Compound	Symmetry	System	Method	Remark	¹⁷O CQ [MHz]	Spin density integrated over the atom's Voronoi cell [electrons]
monoclinic HfO2	#14	boron interstitial, charge +2, spin 1/2, about C1 symmetry, nucleus: O with 1 B at 1.44 Å and 3 Hf at 2.15 to 2.26 Å, 1.44 Å from the atom with the most spin	r2SCAN on HSE06 geometries	this charge is never the stable one	-2.92	0.065
α-quartz SiO2	-	oxygen divacancy, charge +1, spin 1/2, about C1 symmetry, nucleus: O with 2 Si at 1.61 to 1.62 Å, 3.41 Å from the atom with the most spin	r2SCAN on HSE06 geometries	this charge is never the stable one	-5.15	0.007